Q: What does HSE06 give for O vacancy with added F near the amorphous HfO2/amorphous SiO2 interface (d_int = 2.7 Å (in a-HfO2, from interface #1)) (remark: one site in one model; not checked against measurements)?
A: The detachment energy of fluorine as a free atom, with the charge state staying at +1 is 6.58 eV and the detachment energy of fluorine as a free atom, with the charge state staying at 0 is 6.11 eV.

Q: What does r2SCAN with semicore states give for an O atom (bonded to 2 In and 1 Ga at 1.87 to 2.12 Å) in amorphous oxide of In and Ga in the atomic ratio 2:1 (defect-free, melt-quenched sample 3) (remark: such values missed their lab check; a learned potential made the glass)?
A: The NQCC C_Q for ¹⁷O is 4.91 MHz.

Task: estimate the r2SCAN on r2SCAN+rVV10 geometries result for an M-phase (P21/c) HfO2 (001) film with 6 layers of metal ions and vacuum on both sides (2×1 cell, bare, Al–F codoped (1 Al for Hf, 1 F for O) per 53 Å² cell, dopants in the outermost cation layer) (remark: the same calculation in r2SCAN+rVV10 missed its lab check; includes a lasting rearrangement of the host).
Answer: E_seg (referenced to the film center, negative if favorable) -1.947 eV per Al

Q: What does r2SCAN+rVV10 give for the etch step (*Ge)2(*GeH)GeH + N2O(g) → (*Ge)2GeH-O-*GeH + N2(g) (N2O inserting O into the Ge-Ge dimer bond) on Ge(100)-(2×1), with one H on each dimer atom (1.28 nm² cell)?
A: The ZPE(TS) − ZPE(adsorbed reactant) is -0.03 eV, the ΔE_ZPE of the transition state vs. separated reactants is -0.02 eV, the zero-point contribution to the adsorption energy of the reactant is 0.01 eV and the change in zero-point energy from isolated reactants to isolated products is -0.05 eV.

Task: estimate the harmonic transition-state theory on rev-vdW-DF2 result for splitting of chemisorbed AlI2 into adsorbed AlI and an iodine adatom on Al-terminated NiAl(100) (remark: this method missed its lab check on barriers; an adsorbate has partly split).
Answer: log10 of the forward rate constant in s⁻¹ at 200 °C 10.3, log10 of the forward rate constant in s⁻¹ at 300 °C 10.6 and log10 of the forward rate constant in s⁻¹ at 400 °C 10.8

Task: estimate the PBEsol + transition-state theory with r2SCAN vibrations result for substitutional Si on the W sublattice paired with a single W vacancy in tungsten silicide [#139] (remark: the same calculation in r2SCAN missed its lab check on diffusion in compounds; a lower path may exist).
Answer: log₁₀ of the defect's own diffusivity parallel to c (cm²/s, not multiplied by defect concentration) at 300 °C -59.6

Q: What does r2SCAN give for the complex formed by S incorporated on the As sublattice and Zn incorporated on the Ga sublattice (S_As–Zn_Ga) in CuAu-I ordered GaInAs2 [#115] (In and Ga in alternate (001) planes (the real alloy is mostly random), charge 0, atom: S with 1 Ga at 2.45 Å, 1 Zn at 2.58 Å and 2 In at 2.62 Å, part of the defect)?
A: The S Bader charge q (ground state) is -0.89 e.

Q: What does r2SCAN+rVV10 give for free-standing single layer of 1T-PtSe2 with one adsorbed yttrium atom (remark: depends on the cell's size; the same atoms are lower as another defect; not checked against measurements)?
A: The ΔH_f for q = 0 with hcp Y as the reservoir is -0.67 eV.

Task: estimate the HSE06 on r2SCAN+rVV10 geometries result for Mg-doped antipolar orthorhombic Pbca HfO2 with 6.25% Mg on the cation sites and 3.12% charge-compensating O vacancies on the O sites (on a (111) polar-phase template at -2% epitaxial strain, in its own energetically favored orientation, one Hf30Mg2O62 quasirandom configuration) (remark: not checked against measurements).
Answer: energy of the highest filled state with respect to the polar Pca2_1 film's, with the anions as the alignment reference -0.11 eV and CBM position referenced to the CBM of the polar Pca21 film, using anion alignment 0.02 eV

Task: estimate the CCSD(T)//ωB97X-D3(BJ) result for the gas-phase dissociative electron attachment e⁻ + Ga(MeCp)Me → Ga(MeCp) + CH3⁻ (remark: not checked against measurements).
Answer: thermochemical threshold E_th(0 K) 0.23 eV

Q: What does r2SCAN+rVV10 give for the reaction O-Mn(iPr-amd)* + H2O → O-Mn(OH)* + HiPr-amd (co-reactant's ligand exchange; following O-H* + Mn(iPr-amd)2 → O-Mn(iPr-amd)* + HiPr-amd; the grafted Mn is bonded to one O and one OH of the surface; iPr-amd = N,N'-diisopropylacetamidinato) on α-cristobalite SiO2(101) surface with a single-silanol density of 4.9 nm⁻² (surface supercell of 1.63 nm²) (remark: the saddle may be that of another motion)?
A: The Bader net atomic charge on the reacting Mn atom, transition state is 1.47 e, the Bader net atomic charge on the reacting O atom, transition state is -1.16 e and the Bader net atomic charge on the reacting H atom, transition state is 0.59 e.

Q: What does DD-PBE0 on HSE06 geometries give for the complex formed by Mg incorporated on the Si sublattice and Ti incorporated on the Si sublattice (Mg_Si–Ti_Si) in beta-trisilicon tetranitride (charge -1, spin 1/2, about C1 symmetry, nucleus: Ti with 4 N at 1.77 to 1.91 Å, part of the defect, 4.59 Å from the atom with the most spin)?
A: The Voronoi spin population of the atom is -0.001 electrons.

Task: estimate the r2SCAN+rVV10 result for a surface O atom (bonded to H and 3 La, and to Mo of the adsorbate; donating an H bond to Cl; 0.1 Å below the adsorbate-free surface's top heavy atom) beside intact adsorbed MoO2Cl2 on hydroxylated h-La2O3(0001) with 10.0 OH nm⁻² (surface concentration Γ = 0.83 nm⁻²) (remark: one of several forms of this termination; the surface is metastable, as it has a lower form; partly dissociated, with a bond stretched by over 18%; a bond of the surface opens).
Answer: bond distance R(O–H) 0.97 Å, length of the shortest oxygen–lanthanum bond 2.53 Å, longest O–La bond 3.05 Å, oxygen–molybdenum bond distance to the adsorbate 2.43 Å and d(H···Cl) of the donated H-bond 2.40 Å

Q: What does HSE06 give for N on O's site next to P on Si's site in ZrSiO4 [I41/amd] (charge -1, spin 1/2, about C1 symmetry, nucleus: Zr with 8 O at 2.20 to 2.32 Å, with the most spin) (remark: hardly checked against measurements for such a metal; this charge is never the stable one; much of the isotropic part may be the PAW potential's error; the isotropic part is numerically unsure by about 3 MHz; the orbital term is left out, and may be large; the isotropic part lacks core polarization)?
A: The isotropic ⁹¹Zr HFCC is 163 MHz.

Task: estimate the PBEsol on r2SCAN+rVV10 geometries result for a short-circuited RuAl(110)/Hf0.5Zr0.5O2(001)/RuAl(110) capacitor with a ferroelectric Pca2_1 film (8 cation planes thick, ordered alloy, CsCl-type RuAl strained to fit the film, abrupt single-domain model, polarization counted from cubic fluorite, with 1/2 H added for each outermost cation at its top interface, at the bottom electrode) (remark: the same calculation in r2SCAN+rVV10 missed its lab check; includes any change in the interface's bonding).
Answer: ferroelectric modulation of the electron barrier height (polarisation away from minus towards the electrode) -0.08 eV

Q: What does r2SCAN give for cleavage fracture on a (111) plane decorated with Mo_Rh substitutional defects in elemental rhodium [#225] (1 Mo per 4 primitive in-plane unit cells (planar density 4.0 × 10¹⁴ cm⁻²), electrically neutral cell, fracture plane between layers initially 2.19 Å apart) (remark: not checked against measurements; r2SCAN probably overstates the clean faces' magnetism)?
A: The Griffith work of fracture after relaxation (both fracture surfaces together) is 4.82 J m-2.

Task: estimate the PBE0-D3(BJ)/SMD//B3LYP-D4 result for aqueous HF/HCl etching of the B–O bond of BF2-OSi(OH)3 (borosilicate glass cluster model) (associative alternative to the most favorable pathway found, 1 M etchant as a preformed complex, 3 added explicit waters) (remark: this method missed its lab check; rough, as a constrained structure stands in for a saddle).
Answer: Gibbs free energy barrier at 25 °C (largest rise from the reactants or any preceding minimum) 73.1 kJ/mol

Q: What does r2SCAN ΔSCF on r2SCAN+rVV10 geometries give for a Co atom (in C3HCoNO4; bonded to 3 C and N, and to Si of the surface) of reacted Co(CO)3(NO) (turned into C3HCoNO4 (with H from the slab, on Si)) on Si(100)-(2×1) slab with one OH at the same end of every dimer in a row and one H at the opposite end (surface concentration Γ = 0.85 nm⁻²) (remark: its lab check passed, but had no case like this; the surface is metastable, as it has a lower form; its calibration, in a metal, may not carry over; other products may be lower; less sure for a transition metal in a compound)?
A: The Co 2p3/2 core-level binding energy (CLBE, from the surface's pre-adsorption vacuum level, aligned to one measured peak) is 784.73 eV.

Task: estimate the ωB97X-D3(BJ) result for the transition state of the gas-phase reaction CoCp(CO)2 + Si(OCH3)(OSiH3)3 → Co(CH3O)(CO)2 + Si(OSiH3)3(cyclo[CHCHCHCHCH]) (singlet path, step 1 of 2; second reactant: a molecular model of a methoxy group; surface modeled: silica).
Answer: scissile Co–C bond distance 2.07 Å, Mayer bond order of the Co–C bond broken in the reaction 2.08, scissile Si–O bond distance 1.70 Å, Mayer bond order of the Si–O bond broken in the reaction 0.92, Co–O distance (bond formed in the reaction) 2.25 Å and bond order (Mayer) of the Co–O bond formed on going from reactants to products 0.14

Q: What does harmonic transition-state theory on rev-vdW-DF2 give for the reaction Al(CH3)(Cp)* → Al(CH3)* + (Cp)* on Al/Ru-terminated RuAl(110) (remark: this method missed its lab check on barriers)?
A: The log10 of the reverse rate coefficient in s⁻¹ per surface site at 300 °C, for unit coverages of the reacting species is 8.1.

Q: What does r2SCAN+rVV10 give for a single Pt atom adsorbed on TiN(111) with a monolayer of NH in the positions the next N layer would occupy (remark: a lower site may have been missed; the adatom is metastable, as it's lower once it enters or rearranges the surface; it has partly or wholly broken a bond of the surface; an idealized termination)?
A: The adatom–H bond length (shortest) at the most stable site is 1.51 Å, the adatom height at the lowest-energy site, relative to the outermost atom of the clean surface is 1.64 Å, the Bader charge in the ground-state adsorption site is -0.45 e and the abs(μ_spin) on the adatom (Hirshfeld, lowest site) is 0.00 μB.

Task: estimate the r2SCAN result for P substituting for Cu at the coincidence interface of Al-terminated θ-CuAl2(001) with Ti(0001) (area per solute 1.08 nm², surface cell ratio 3:15, relative rotation 15°, residual Ti strain 0.1% / -3.6%) (remark: this method missed its lab check; an idealized interface, with no sites tried inside the Ti; the partner has distorted; the host has moments that may be an artifact; the interface was relaxed in a higher electronic state; the conductor would break within itself first; the fracture surfaces are metastable).
Answer: solute-induced change in the work of separation per solute atom in the Rice-Wang model, solute on the Ti side after fracture (negative = embrittling) -0.44 eV and change in work of separation per unit area (solute on the Ti fracture surface) -0.07 J m-2

Task: estimate the HSE06 result for Zn incorporated on the Y sublattice (Zn_Y) in cubic yttrium sesquioxide [#206] (charge 0, spin 1/2, on the Y site with 6 O at a mean 2.28 Å, about C1 symmetry, nucleus: O with 1 Zn at 2.21 Å and 3 Y at 2.26 to 2.35 Å, 3.08 Å from the atom with the most spin, mean of 2 alike) (remark: a lower, rearranged state exists).
Answer: ¹⁷O isotropic hyperfine coupling constant -3.39 MHz, anisotropic ¹⁷O hyperfine coupling constant b (A∥ = a + 2b) -5.18 MHz, quadrupolar coupling constant χ of oxygen-17 -2.92 MHz, electric field gradient asymmetry parameter 0.13, Voronoi spin population of the atom 0.029 electrons and integrated s spin density inside the atomic PAW sphere 0.001 electrons

Q: What does LAK on r2SCAN geometries give for a Zn atom (bonded to 3 O; to 4 O without the defect; 2.37 Å from the defect) at an O vacancy (charge 0; the missing O was bonded to 1 In and 3 Zn; nearest metals Zn at 1.5 Å, Zn at 2.0 Å, Zn at 2.4 Å, In at 2.5 Å and Zn at 3.1 Å) in amorphous In-Zn oxide (In:Zn = 1:5) (remark: such values missed their lab check; a learned potential made the glass)?
A: The ⁶⁷Zn quadrupolar coupling constant C_Q is 39.3 MHz.

Task: estimate the r2SCAN+rVV10 result for an adsorbed Co monomer on a pseudomorphic Mo double layer on Ru(0001) (remark: functionals disagree on its spin; the added element's arrangement is assumed).
Answer: nearest-neighbor Mo distance at the saddle point of the minimum-barrier hop 2.39 Å, height above the topmost atom of the clean surface at the saddle point of the lowest-barrier hop 1.88 Å, QTAIM (Bader) charge at the saddle point of the lowest-barrier hop -0.09 e and adatom local spin magnetic moment, magnitude, by Hirshfeld analysis at the saddle of the minimum-barrier hop 2.00 μB

Task: estimate the HSE06 result for the complex formed by Zr incorporated on the Ga sublattice and a missing O atom (Zr_Ga–v_O) in beta-gallium sesquioxide [#12] (6 O around the Ga site (mean 2.00 Å) and 3 Ga around the O site (mean 1.87 Å), M = 1 μ_B for charge +2, 0 μ_B for charge +1, charge +2 in its metastable form) (remark: one charge is never the lowest (negative U); the pair isn't bound at some charges; the host also self-traps holes; such barriers missed their lab check, and real ones can be far lower).
Answer: hole capture barrier E_b (classical, CCD, initial charge state q = +1) 0.02 eV and Marcus activation energy for hole capture by the defect in charge state +1 0.00 eV

Task: estimate the rev-vdW-DF2 with HSE06 band edges result for interstitial Au in InAl3P4 [P-43m] (an ordered alloy, with the pure elements as reservoirs) (remark: a lower state may be missing; not checked against measurements).
Answer: formation energy (E_F = E_g/2) 2.34 eV and energetically most favorable charge state, Fermi level halfway between VBM and CBM 1 e

Task: estimate the r2SCAN result for antipolar orthorhombic (Pbca) ZrO2 with La on 3.12% of the cation sites and V on 3.12% of the cation sites (stress-free, one quasi-random Zr30LaVO64 cell) (remark: not checked against measurements).
Answer: energy relative to the polar o-phase (Pca2_1) 0.8 meV per formula unit

Task: estimate the BEEF-vdW on rescaled rev-vdW-DF2 geometries result for hydrogen incorporated substitutionally at one site in the highest atomic plane of the stepped iridium (211) surface (H displaced to one side of the vacant site, energy includes forming the vacancy) (remark: the same calculation in rev-vdW-DF2 missed its lab check on pure metals).
Answer: substitution energy of H for Ir, H from gaseous ½ H2, Ir returned to solid Ir -0.11 eV and segregation energy relative to the equivalent site 4.6 Å below the surface (negative if this site is favored) -2.24 eV

Task: estimate the PBEsol result for (Ca, Ti) co-doped layered hexagonal AlN with 16.7% Ca and 16.7% Ti on the cation sites, layers held flat (in-plane cell vectors of the wurtzite phase's (0001) plane scaled by +1% biaxial strain, one special quasi-random Al32Ca8Ti8N48 cell) (remark: not checked against measurements).
Answer: total energy relative to the wurtzite-structure film 228.1 meV per formula unit

Q: What does r2SCAN-D4/SMD//B3LYP-D4 give for NH2O⁻ attack on a SiH3-GeH3 cluster representing SiGe with Si–Ge bond rupture in aqueous medium (3 additional explicit H₂O, etchant at 1 mol L⁻¹, associative reaction path) (remark: this method missed its lab check)?
A: The Gibbs energy change ΔG for forming the prereaction complex from the separated reactants at 25 °C is 28.2 kJ/mol, the ΔG of TS1 for Si-O bond formation at 25 °C with respect to the separate reactants is 32.2 kJ/mol, the Gibbs energy change from the separated reactants to the first intermediate (adduct) at 25 °C is 3.8 kJ/mol, the ΔG of the second intermediate vs. separated reactants (bond broken, new group bound to the center, 25 °C) is 16.4 kJ/mol, the Gibbs free energy of TS3 (H transfer) relative to the separated reactants at 25 °C is 42.1 kJ/mol and the ΔG of the product complex vs. separated reactants (25 °C) is -53.6 kJ/mol.

Task: estimate the RPBE on r2SCAN geometries result for the recoil ejection of Ge from the surface of bare Si0.5Ge0.5(100), with buckled dimers (p(2×2)) (kick along the outward normal to the Ge atom, which has 3 Ge-Si bonds to the surface and lies 0.05 Å below the highest atom, 1.22 nm² cell at 0 K) (remark: not checked against measurements).
Answer: single-point removal energy of neutral Ge with no geometry optimization 5.14 eV